Simulation summary

Within HSE06, a Ge dangling bond (backed by two Si and one Ge) near the interface of SiO2 on relaxed Si0.5Ge0.5(001) (1.4 Å into the Si0.5Ge0.5 from interface 1) (remark: one site in one model; this method failed its lab check on Si and SiC) is found to have a vertical transition level relative to the valence band maximum of Si0.5Ge0.5, q = +1 → 0 of 0.31 eV, an E_rel (q: +1 → 0, after the vertical transition) of 0.28 eV, a vertical transition level relative to the valence band maximum of Si0.5Ge0.5, q = 0 → +1 of -0.31 eV, an E_rel (q: 0 → +1, after the vertical transition) of 0.34 eV and a ΔQ (+1/0) of 4.1 amu^½ Å.